When V_O defect in the interface region of a-SiO2 on a-InGaZnO4, interface model 2 (2.3 Å into the amorphous InGaZnO4 from interface 1, total charge 0, reaction: the O vacancy + H2 → 2 H on its cations) is calculated with RPBE (remark: one path at one site in one model; not checked against measurements), the energy of the initial state with respect to the neutral site plus free H2 is 0.75 eV, the transition-state energy relative to the isolated neutral site and gas-phase H2 is 1.69 eV and the final-state energy relative to the isolated neutral site and gas-phase H2 is 0.23 eV.

We ran r²SCAN on oxygen vacancy near the a-Al2O3/a-InGa3Zn2O8 interface (0.7 Å into the amorphous Al2O3 from interface 1, total charge 0, reaction: the O vacancy + H2 → 2 H on its cations) (remark: one path at one site in one model; the reactants have a lower arrangement; not checked against measurements) and found that its energy of the initial state with respect to the neutral site plus free H2 is 1.00 eV.

When oxygen vacancy near the a-Al2O3/a-In3GaZn2O8 interface (1.4 Å into the amorphous Al2O3 from interface 2, total charge 0, reaction: the O vacancy + H2 → 2 H on its cations) is calculated with HSE (remark: one path at one site in one model; the reactants have a lower arrangement; not checked against measurements), the energy of the initial state with respect to the neutral site plus free H2 is 0.81 eV.

When intact Al–O bond near the amorphous Al2O3/amorphous InGaZn4O7 interface (0.9 Å into the amorphous Al2O3 from interface 1, total charge 0, reaction: Al-O + H2 → Al-H + H-O) is calculated with r2SCAN+rVV10 (remark: one path at one site in one model; the reactants have a lower arrangement; not checked against measurements), the energy of the initial state with respect to the neutral site plus free H2 is 0.94 eV.

We ran HSE on oxygen vacancy near the a-HfO2/a-SiO2 interface (1.5 Å into the amorphous SiO2 from interface 1, total charge 0, reaction: the O vacancy + H2 → 2 H on its cations) (remark: one path at one site in one model; the H2 is bound to the site; not checked against measurements) and found that its energy of the initial state with respect to the neutral site plus free H2 is 0.10 eV, its transition-state energy relative to the isolated neutral site and gas-phase H2 is 0.25 eV and its final-state energy relative to the isolated neutral site and gas-phase H2 is -0.56 eV.